First-principles data

At the r2SCAN+rVV10 level, a shorted capacitor of tetragonal (P4mm) BaTiO3 (001) between O-ended RuO2(110) electrodes (11 cation planes thick, ending in BaO, rutile RuO2 strained to fit the film, single domain, at the interface that the polarization points away from) (remark: not checked against measurements; an interface reacted) shows a 2D density of Ba(film)···Ru(electrode) close contacts of 24.2 per nm², a min. contact length (film Ba to electrode Ru) of 3.27 angstrom and an average contact length d<sub>avg</sub> from barium in the film to ruthenium in the electrode of 3.88 angstrom. According to r2SCAN+rVV10, tetragonal (P4mm) BaTiO<sub>3</sub>(001) sandwiched between RuO<sub>2</sub>-terminated SrRuO<sub>3</sub>(001) electrodes under short-circuit conditions (9 cation planes thick, ending in BaO, cubic perovskite SrRuO3 strained to fit the film, abrupt single-domain model, polarity named as it started, at the interface that the polarization points away from) (remark: not checked against measurements; the film lost most of its polarization as it relaxed) has a 2D density of Ba(film)···Ru(electrode) close contacts of 25.4 per nm², a min. contact length (film Ba to electrode Ru) of 3.43 angstrom, an average contact length d<sub>avg</sub> from barium in the film to ruthenium in the electrode of 3.43 angstrom, a 2D density of Ba(film)···Sr(electrode) close contacts of 6.4 per nm², a min. contact length (film Ba to electrode Sr) of 3.94 angstrom and an average contact length d<sub>avg</sub> from barium in the film to strontium in the electrode of 3.94 angstrom.